Simulation summary

With optPBE-vdW, we obtain for CaZn2PBr3 (#6) (remark: doubtful: it relaxed to a cell whose proportions differ from the given one's by over 8%) a theoretical energy band gap of 1.79 eV.
Calculations on SrMgNI (#186) with HSE yield a theoretical energy band gap of 2.61 eV.
With HSE, we obtain for Mg2Sc2Cu4B (magnesium scandium copper boride) (#139) a theoretical energy band gap of 0.00 eV.
With LDA, we obtain for Zn4IrCu (I4/mmm) a theoretical energy band gap of 0.00 eV.